Calculated properties

| Compound | Space group | Functional | Result | lab value |
|---|---|---|---|---|
| MoWGe | No. 119 | GGA-PBEsol | lowest optical phonon at the zone centre (negative if imaginary) -111.5 cm⁻¹ | - |
| Be | P63/mmc | r2SCAN meta-GGA | lowest optical phonon at the zone centre (negative if imaginary) 472.8 cm⁻¹; resistivity from phonons at 300 K (along c) 3.927 μΩ cm; electron-phonon coupling constant λ 0.165 | resistivity 3.58 μΩ cm (single crystal, along c, at standard temperature), electron–phonon coupling constant 0.23 (by McMillan's formula, from Tc and Debye temperature, mu* = 0.1) |